Computed values

Formula & Symmetry & Case & Theory & ΔV/V$_0$ [%] \\
\hline
Sn$_2$Ge$_2$SSe$_3$ & I4/mmm & P = 1 GPa & r²SCAN & -1.585 \\
ZnS$_2$C$_2$Se$_6$F$_6$ & R$\bar{3}$ & P = 4 GPa & r2SCAN+D3(BJ) & -14.44 \\
KZnCoH6 & P312 & at 5 GPa & GGA-PBEsol & -10.09 \\
Sc$_3$CoPt$_2$ & P4/mmm & P = 8 GPa & GGA-PBEsol & -4.947 \\
WTa$_3$Te$_8$ & P$\bar{6}$m2 & P = 8 GPa & r2SCAN+rVV10 & -13.30 \\
Sb2Se2Te & R-3m & at 2 GPa & HSE06+D3 & -5.530 \\
Ru2Co3Si10 & R-3m & at 10 GPa & r²SCAN & -4.566 \\
F & I4/m & at 8 GPa & r2SCAN+D3(BJ) & -25.95 \\
Ga7AlTe2Se6 & P3m1 & at 2 GPa & HSE06+D3 & -6.887 \\
Ti$_3$Ni$_4$ & R$\bar{3}$ & P = 6 GPa & r²SCAN & -3.065 \\
PtSn$_2$Nb$_2$S$_{10}$ & P$\bar{3}$m1 & P = 6 GPa & r2SCAN+D3(BJ) & -10.49 \\
chalcopyrite cadmium germanium arsenide & - & P = 1 GPa & r²SCAN & -1.540 \\
chalcopyrite magnesium germanium arsenide & - & P = 1 GPa & HSE06 & -1.584 \\
HgSiSe & P3m1 & P = 2 GPa & GGA-PBEsol & -3.912 \\
Ga$_3$In$_4$As$_4$Sb$_3$ & R3m & P = 6 GPa & r²SCAN & -8.429 \\
Ba$_2$RuPbS$_6$ & P4/mmm & P = 1 GPa & r²SCAN & -1.631 \\
GdSc$_2$ZnN & P4/mmm & P = 10 GPa & GGA-PBEsol & -8.110 \\
Bi$_3$SbSeTe$_5$ & R3m & P = 1 GPa & HSE06+D3 & -3.233 \\
Fe$_2$AsI & R3m & P = 1.5 GPa & rev-vdW-DF2 & -6.910 \\
Pb3HgTe4 & P4/mmm & at 6 GPa & r²SCAN & -10.44 \\
tetragonal bismuth titanate & - & P = 2.5 GPa & r²SCAN & -1.726 \\
Ruddlesden–Popper Sr$_3$V$_2$O$_7$ & - & P = 1.5 GPa & r²SCAN & -0.961 \\
InGaNSb & P3m1 & P = 3 GPa & r²SCAN & -4.949 \\
Cs$_2$SnCl$_2$At$_2$ & I4/mmm & P = 1 GPa & HSE06 & -6.407 \\